Relaxed structures from a DFT study of these cases, among others:
- the reaction O(surface) + 2 HF(g) → 2 F(surface) + H2O(g) on a rearranged form of amorphous SiO2 with F, after replacing 0.7 O per nm² by 2 F each
- the reaction O(surface) + F2(g) → 2 F(surface) + 1/2 O2(g) on a rearranged form of amorphous SiO2 with F, after replacing 0.7 O per nm² by 2 F each
- the removal of one surface atom as SiF4(g) on a rearranged form of amorphous SiO2 with F, after replacing 0.7 O per nm² by 2 F each
- the reaction O(surface) + 2 HF(g) → 2 F(surface) + H2O(g) on a rearranged form of amorphous SiO2 with F, after replacing 1.4 O per nm² by 2 F each
- the reaction O(surface) + F2(g) → 2 F(surface) + 1/2 O2(g) on a rearranged form of amorphous SiO2 with F, after replacing 1.4 O per nm² by 2 F each
- the removal of one surface atom as SiF4(g) on a rearranged form of amorphous SiO2 with F, after replacing 1.4 O per nm² by 2 F each
- the reaction O(surface) + 2 HF(g) → 2 F(surface) + H2O(g) on a rearranged form of amorphous SiO2 with F, after replacing 2.1 O per nm² by 2 F each
- the reaction O(surface) + F2(g) → 2 F(surface) + 1/2 O2(g) on a rearranged form of amorphous SiO2 with F, after replacing 2.1 O per nm² by 2 F each

They can include metastable forms and reference structures, such as a clean host or a free molecule. Learned potentials proposed many of the starting structures, and made any amorphous part.

The surface at one coverage (F8H6O53Si29), relaxed in r2SCAN+rVV10 with the first 34 atoms held:
96
Lattice="12.0481 0 0 -0.1842 12.0409 0 0 0 30" pbc="T T F"
H 6.495 8.504 2
H 1.397 2.37 2.221
H 5.891 4.253 2.189
H 11.44 11.547 2.236
O 0.269 11.591 2.618
O 0.771 2.226 2.933
O 8.161 3.645 3.092
H 10.633 4.226 3.212
Si 6.606 3.958 3.436
Si 6.571 8.685 3.449
Si 0.771 0.764 3.654
O 7.192 10.182 3.744
H 2.94 4.14 3.884
Si 9.444 3.98 4.027
O 5.941 2.668 4.147
O 7.549 7.546 4.092
O 5.076 8.57 4.086
O 2.237 0.405 4.21
O 6.488 5.182 4.481
O 9.145 0.083 4.704
O 11.695 0.874 4.784
O 9.067 5.368 4.81
O 3.884 10.753 4.875
O 9.703 2.679 4.951
Si 7.654 6.183 4.968
Si 7.948 10.878 5
Si 3.326 0.06 5.347
Si 10.2 1.178 5.301
Si 4.285 9.267 5.312
O 8.806 9.659 5.647
O 2.968 8.441 5.835
O 6.863 11.426 6.101
O 5.329 9.28 6.562
O 2.308 11.819 6.685
Si 2.866 4.28 5.324
O 4.434 1.181 5.636
Si 5.271 2.552 5.616
O 2.671 5.844 5.621
O 1.64 3.434 5.971
O 4.261 3.761 5.963
O 7.48 6.424 6.54
O 6.449 2.614 6.699
Si 2.905 7.045 6.653
O 10.227 1.101 6.921
Si 9.208 9.647 7.236
O 4.38 6.906 7.338
O 11.454 3.37 7.362
Si 1.019 3.281 7.462
O 10.673 10.25 7.555
O 8.831 3.222 7.738
O 1.681 7.057 7.712
O 9.194 8.11 7.688
Si 6.972 11.551 7.722
Si 5.221 8.215 7.833
Si 10.244 2.433 7.864
Si 7.992 7.06 7.924
Si 7.398 2.513 7.985
Si 2.049 0.345 8.126
O 1.481 1.858 8.062
O 8.08 10.435 8.113
O 7.711 0.944 8.222
O 1.498 4.516 8.391
O 6.653 7.801 8.467
O 5.545 11.379 8.466
O 0.719 11.413 8.703
Si 1.025 6.02 8.777
O 11.45 6.128 8.759
O 8.697 6.005 8.926
O 4.326 8.849 9.009
Si 11.395 10.626 8.962
O 3.34 0.336 9.084
O 6.681 3.167 9.268
O 10.503 2.028 9.398
Si 10.125 6.062 9.7
Si 4.58 11.912 9.669
O 11.682 9.275 9.804
O 10.385 11.5 9.867
O 1.606 6.375 10.236
F 4.324 3.47 10.267
O 5.44 1.127 10.414
Si 5.687 2.71 10.449
Si 10.258 0.893 10.501
F 10.201 4.728 10.53
Si 4.202 9.146 10.585
O 10.148 7.32 10.71
O 4.351 10.741 10.759
F 8.774 0.928 11.01
Si 11.146 8.516 11.13
O 2.79 8.608 11.123
F 5.356 8.428 11.372
Si 1.809 7.38 11.48
F 11.195 1.171 11.722
F 6.289 3.12 11.83
O 0.376 7.961 11.936
F 10.353 9.495 12.059
F 2.421 6.568 12.668

The surface at one coverage (F10H6O52Si29), relaxed in r2SCAN+rVV10 with the first 34 atoms held:
97
Lattice="12.0481 0 0 -0.1842 12.0409 0 0 0 30" pbc="T T F"
H 6.495 8.504 2
H 1.397 2.37 2.221
H 5.891 4.253 2.189
H 11.44 11.547 2.236
O 0.269 11.591 2.618
O 0.771 2.226 2.933
O 8.161 3.645 3.092
H 10.633 4.226 3.212
Si 6.606 3.958 3.436
Si 6.571 8.685 3.449
Si 0.771 0.764 3.654
O 7.192 10.182 3.744
H 2.94 4.14 3.884
Si 9.444 3.98 4.027
O 5.941 2.668 4.147
O 7.549 7.546 4.092
O 5.076 8.57 4.086
O 2.237 0.405 4.21
O 6.488 5.182 4.481
O 9.145 0.083 4.704
O 11.695 0.874 4.784
O 9.067 5.368 4.81
O 3.884 10.753 4.875
O 9.703 2.679 4.951
Si 7.654 6.183 4.968
Si 7.948 10.878 5
Si 3.326 0.06 5.347
Si 10.2 1.178 5.301
Si 4.285 9.267 5.312
O 8.806 9.659 5.647
O 2.968 8.441 5.835
O 6.863 11.426 6.101
O 5.329 9.28 6.562
O 2.308 11.819 6.685
Si 2.865 4.256 5.325
O 4.438 1.178 5.638
Si 5.279 2.547 5.62
O 2.667 5.826 5.608
O 1.652 3.392 5.978
O 4.266 3.755 5.966
O 7.464 6.424 6.544
Si 2.963 7.025 6.623
O 6.458 2.615 6.704
O 10.248 1.12 6.921
Si 9.205 9.605 7.237
O 4.45 6.89 7.273
O 11.486 3.388 7.425
Si 1.048 3.231 7.477
O 10.676 10.205 7.539
O 9.17 8.067 7.706
Si 6.982 11.535 7.723
O 8.843 3.217 7.755
O 1.824 7.013 7.765
Si 5.193 8.233 7.828
Si 10.262 2.44 7.887
Si 7.921 7.073 7.942
Si 7.41 2.503 7.991
Si 2.045 0.289 8.141
O 1.443 1.789 8.078
O 8.095 10.424 8.11
O 7.715 0.931 8.219
O 1.643 4.425 8.398
O 6.626 7.896 8.465
O 5.556 11.35 8.469
O 0.751 11.307 8.706
Si 1.32 5.935 8.854
F 11.804 6.125 8.964
O 4.23 8.813 8.984
Si 11.406 10.544 8.951
O 3.344 0.304 9.088
O 8.374 6.004 9.051
O 6.694 3.142 9.284
O 10.5 1.99 9.411
Si 4.588 11.883 9.67
O 11.639 9.158 9.752
O 10.426 11.445 9.863
O 1.996 6.23 10.278
O 5.449 1.095 10.417
F 4.396 3.469 10.401
Si 10.285 0.833 10.499
Si 5.744 2.668 10.495
Si 9.095 6.005 10.492
F 9.996 4.723 10.593
Si 4.155 9.117 10.567
O 9.95 7.336 10.744
O 4.358 10.704 10.751
F 8.804 0.843 11.019
Si 11.124 8.381 11.073
O 2.742 8.623 11.157
F 5.309 8.354 11.312
Si 1.886 7.293 11.491
F 7.996 5.885 11.6
F 11.228 1.119 11.715
O 0.343 7.658 11.752
F 6.423 3.008 11.858
F 10.544 9.423 12.095
F 2.463 6.619 12.778

The surface at one coverage (F12H6O51Si29), relaxed in r2SCAN+rVV10 with the first 34 atoms held:
98
Lattice="12.0481 0 0 -0.1842 12.0409 0 0 0 30" pbc="T T F"
H 6.495 8.504 2
H 1.397 2.37 2.221
H 5.891 4.253 2.189
H 11.44 11.547 2.236
O 0.269 11.591 2.618
O 0.771 2.226 2.933
O 8.161 3.645 3.092
H 10.633 4.226 3.212
Si 6.606 3.958 3.436
Si 6.571 8.685 3.449
Si 0.771 0.764 3.654
O 7.192 10.182 3.744
H 2.94 4.14 3.884
Si 9.444 3.98 4.027
O 5.941 2.668 4.147
O 7.549 7.546 4.092
O 5.076 8.57 4.086
O 2.237 0.405 4.21
O 6.488 5.182 4.481
O 9.145 0.083 4.704
O 11.695 0.874 4.784
O 9.067 5.368 4.81
O 3.884 10.753 4.875
O 9.703 2.679 4.951
Si 7.654 6.183 4.968
Si 7.948 10.878 5
Si 3.326 0.06 5.347
Si 10.2 1.178 5.301
Si 4.285 9.267 5.312
O 8.806 9.659 5.647
O 2.968 8.441 5.835
O 6.863 11.426 6.101
O 5.329 9.28 6.562
O 2.308 11.819 6.685
Si 2.849 4.264 5.327
O 4.445 1.174 5.643
Si 5.278 2.55 5.623
O 2.659 5.833 5.62
O 1.611 3.436 5.985
O 4.245 3.744 5.967
O 7.459 6.435 6.541
Si 2.949 7.033 6.634
O 6.461 2.639 6.709
O 10.225 1.073 6.915
Si 9.215 9.597 7.233
O 4.437 6.889 7.281
Si 1.048 3.265 7.501
O 11.481 3.295 7.503
O 10.702 10.177 7.508
O 9.166 8.066 7.718
Si 6.98 11.512 7.724
O 8.855 3.164 7.822
O 1.797 7.073 7.76
Si 5.181 8.234 7.831
Si 10.253 2.344 7.938
Si 7.913 7.075 7.946
Si 7.395 2.489 8.008
Si 2.094 0.342 8.136
O 1.588 1.872 8.097
O 8.124 10.434 8.107
O 7.677 0.915 8.225
O 1.559 4.512 8.399
O 6.616 7.897 8.471
O 5.572 11.285 8.491
F 11.599 6.151 8.604
O 0.725 11.441 8.676
Si 1.113 6.02 8.771
Si 11.486 10.521 8.881
O 8.354 5.983 9.034
O 4.199 8.806 8.975
O 3.381 0.274 9.091
O 6.671 3.116 9.305
O 10.486 1.771 9.423
F -0.091 9.145 9.498
Si 4.609 11.832 9.689
O 10.487 11.219 9.929
F 9.963 4.447 10.346
O 1.527 6.347 10.28
O 5.484 1.032 10.439
Si 9.071 5.737 10.447
Si 10.263 0.616 10.513
Si 5.794 2.6 10.556
F 4.452 3.414 10.573
Si 4.041 9.09 10.555
O 4.34 10.659 10.768
O 9.983 6.975 10.913
F 8.762 0.576 10.968
O 2.564 8.68 11.049
F 5.098 8.245 11.355
F 7.966 5.459 11.522
Si 1.668 7.407 11.485
F 11.141 0.951 11.765
F 6.558 2.872 11.889
O 0.22 7.871 11.99
Si 10.675 7.81 12.103
F 10.113 9.272 12.076
F 2.394 6.673 12.665
F 10.284 7.165 13.477

The surface at one coverage (F14H6O50Si29), relaxed in r2SCAN+rVV10 with the first 34 atoms held:
99
Lattice="12.0481 0 0 -0.1842 12.0409 0 0 0 30" pbc="T T F"
H 6.495 8.504 2
H 1.397 2.37 2.221
H 5.891 4.253 2.189
H 11.44 11.547 2.236
O 0.269 11.591 2.618
O 0.771 2.226 2.933
O 8.161 3.645 3.092
H 10.633 4.226 3.212
Si 6.606 3.958 3.436
Si 6.571 8.685 3.449
Si 0.771 0.764 3.654
O 7.192 10.182 3.744
H 2.94 4.14 3.884
Si 9.444 3.98 4.027
O 5.941 2.668 4.147
O 7.549 7.546 4.092
O 5.076 8.57 4.086
O 2.237 0.405 4.21
O 6.488 5.182 4.481
O 9.145 0.083 4.704
O 11.695 0.874 4.784
O 9.067 5.368 4.81
O 3.884 10.753 4.875
O 9.703 2.679 4.951
Si 7.654 6.183 4.968
Si 7.948 10.878 5
Si 3.326 0.06 5.347
Si 10.2 1.178 5.301
Si 4.285 9.267 5.312
O 8.806 9.659 5.647
O 2.968 8.441 5.835
O 6.863 11.426 6.101
O 5.329 9.28 6.562
O 2.308 11.819 6.685
Si 2.843 4.258 5.329
O 4.442 1.177 5.645
Si 5.274 2.554 5.621
O 2.634 5.825 5.624
O 1.619 3.41 5.99
O 4.247 3.753 5.961
O 7.468 6.439 6.541
Si 2.959 7.027 6.627
O 6.462 2.653 6.698
O 10.21 1.045 6.913
O 4.463 6.876 7.233
Si 9.23 9.611 7.23
Si 1.057 3.241 7.508
O 11.491 3.245 7.513
O 10.727 10.169 7.497
O 9.171 8.082 7.725
Si 6.984 11.524 7.727
O 8.871 3.139 7.821
O 1.835 7.073 7.78
Si 5.191 8.216 7.817
Si 10.257 2.304 7.948
Si 7.923 7.085 7.943
Si 7.389 2.519 8.005
Si 2.11 0.329 8.144
O 1.608 1.859 8.12
O 8.162 10.479 8.103
O 7.604 0.943 8.26
O 1.538 4.511 8.388
F 11.59 6.18 8.518
O 6.629 7.909 8.463
O 5.588 11.227 8.495
Si 1.093 6.02 8.748
O 0.744 11.423 8.681
Si 11.514 10.488 8.874
O 8.373 5.984 9.018
O 4.192 8.753 8.966
O 3.397 0.229 9.098
F 4.119 3.221 9.249
O 6.711 3.279 9.252
O 10.471 1.71 9.426
F -0.053 9.103 9.464
F 5.299 5.404 9.727
Si 4.607 11.743 9.682
Si 5.386 3.849 9.936
O 10.522 11.16 9.943
F 10.094 4.454 10.212
O 1.449 6.317 10.278
F 5.482 0.906 10.423
Si 9.131 5.682 10.396
Si 10.269 0.552 10.52
Si 4.034 9.015 10.55
O 4.336 10.584 10.769
O 9.978 6.934 10.933
F 8.773 0.477 10.976
O 2.554 8.619 11.042
F 5.086 8.167 11.35
F 5.352 3.565 11.464
F 8.054 5.257 11.456
Si 1.633 7.369 11.483
F 11.144 0.91 11.768
O 0.201 7.865 12.008
Si 10.657 7.775 12.126
F 10.069 9.226 12.106
F 2.356 6.61 12.649
F 10.279 7.114 13.495

The surface at one coverage (F18H6O48Si29), relaxed in r2SCAN+rVV10 with the first 34 atoms held:
101
Lattice="12.0481 0 0 -0.1842 12.0409 0 0 0 30" pbc="T T F"
H 6.495 8.504 2
H 1.397 2.37 2.221
H 5.891 4.253 2.189
H 11.44 11.547 2.236
O 0.269 11.591 2.618
O 0.771 2.226 2.933
O 8.161 3.645 3.092
H 10.633 4.226 3.212
Si 6.606 3.958 3.436
Si 6.571 8.685 3.449
Si 0.771 0.764 3.654
O 7.192 10.182 3.744
H 2.94 4.14 3.884
Si 9.444 3.98 4.027
O 5.941 2.668 4.147
O 7.549 7.546 4.092
O 5.076 8.57 4.086
O 2.237 0.405 4.21
O 6.488 5.182 4.481
O 9.145 0.083 4.704
O 11.695 0.874 4.784
O 9.067 5.368 4.81
O 3.884 10.753 4.875
O 9.703 2.679 4.951
Si 7.654 6.183 4.968
Si 7.948 10.878 5
Si 3.326 0.06 5.347
Si 10.2 1.178 5.301
Si 4.285 9.267 5.312
O 8.806 9.659 5.647
O 2.968 8.441 5.835
O 6.863 11.426 6.101
O 5.329 9.28 6.562
O 2.308 11.819 6.685
Si 2.903 4.27 5.343
Si 5.312 2.535 5.634
O 2.768 5.843 5.64
O 4.456 1.169 5.653
O 1.679 3.451 6.041
O 4.298 3.742 5.979
O 7.406 6.451 6.528
O 6.529 2.638 6.687
Si 2.905 7.056 6.672
O 10.238 1.032 6.911
Si 9.192 9.578 7.237
O 4.311 6.994 7.491
O 10.694 10.102 7.495
O 11.634 3.141 7.61
Si 1.2 3.227 7.581
O 1.662 7.031 7.696
O 9.113 8.049 7.733
Si 6.998 11.556 7.72
O 8.971 3.156 7.8
Si 10.325 2.276 7.948
Si 7.844 7.076 7.942
Si 5.156 8.322 7.887
Si 7.485 2.53 7.982
O 8.12 10.45 8.106
Si 2.068 0.285 8.152
O 7.702 0.952 8.243
O 1.903 1.898 8.174
O 5.553 11.365 8.42
O 1.629 4.505 8.468
O 6.58 7.927 8.492
O 0.461 11.695 8.547
Si 11.553 10.443 8.818
Si 1.215 6.015 8.869
O 8.23 5.936 8.997
F 11.702 6.116 9.029
F 4.314 9.063 9
O 6.832 3.29 9.25
F 0.389 9.194 9.193
O 3.009 11.802 9.18
F 10.439 1.692 9.404
Si 4.565 11.996 9.546
O 4.957 1.55 9.622
F 4.416 4.074 9.746
O 10.568 10.746 10.039
Si 5.491 2.981 10.088
O 1.897 6.4 10.261
Si 8.431 5.763 10.577
F 9.431 4.584 10.825
F 8.267 11.648 10.834
F 4.367 6.828 10.932
F 6.53 9.319 10.986
O 4.878 11.332 10.975
O 8.986 7.122 11.23
F 7.062 5.399 11.255
Si 9.621 10.991 11.297
Si 2.958 6.381 11.453
F 5.756 2.989 11.625
Si 5.587 10.216 11.867
O 9.313 9.614 12.042
F 3.077 4.952 12.077
F 10.306 11.982 12.292
Si 9.024 8.113 12.494
F 4.515 9.307 12.543
F 2.479 7.363 12.565
F 6.448 10.888 12.985
F 7.662 8.051 13.269
F 10.152 7.645 13.473
